## adsorbed HI on the Mo–Si-terminated t-MoSi2(110) surface (t = tetragonal)
rev-vdW-DF2 results
zero-point energy change on adsorption: 0.03 eV
net Bader charge on the adsorbate: 0.02 e
work function change on adsorption (one adsorbate per 1.25 nm²): -0.31 eV
highest harmonic wavenumber of the adsorbate: 1947 cm-1

## Al(CH3)F2 adsorbed on the Al-terminated Ni2Al3(10-11) surface
rev-vdW-DF2 results
zero-point energy change on adsorption: 0.01 eV
work function change on adsorption (one adsorbate per 1.21 nm²): 0.20 eV
highest harmonic wavenumber of the adsorbate: 3014 cm-1